Simulation summary

ThRhPd2 (Cmcm), no spin / r2SCAN+rVV10 / computed band gap 0.00 eV
MgGa<sub>2</sub>SiAs<sub>4</sub> (I-42m) / r2SCAN+rVV10 / computed band gap 1.22 eV
CaLaC4 (I41/amd) / r2SCAN / computed band gap 0.00 eV
Pb2HfO4 (P42/mbc) / r2SCANh / computed band gap 3.33 eV
Ag<sub>2</sub>AuGe<sub>5</sub>P<sub>6</sub> (I-42m) / HSE06 / computed band gap 0.85 eV
NiPt<sub>4</sub>S<sub>5</sub> (P4<sub>2</sub>/mmc) / r2SCAN / computed band gap 0.33 eV
TbScSe<sub>2</sub> (P-3m1) / r2SCAN (remark: 4f levels left out) / computed band gap 0.00 eV
MgSnP<sub>2</sub> (P4<sub>1</sub>2<sub>1</sub>2) / r2SCAN / computed band gap 1.51 eV
samarium bismuthide (Fm-3m) / r2SCAN (remark: 4f levels left out) / computed band gap 0.00 eV
Sn(TeO3)2 (P21/c) / HSE06 / computed band gap 4.86 eV
K<sub>2</sub>Ta<sub>4</sub>O<sub>11</sub> (R-3c), treated as non-magnetic / r2SCAN / computed band gap 3.86 eV
AuGaTe<sub>2</sub> (Ibam) / HSE06 / computed band gap 1.22 eV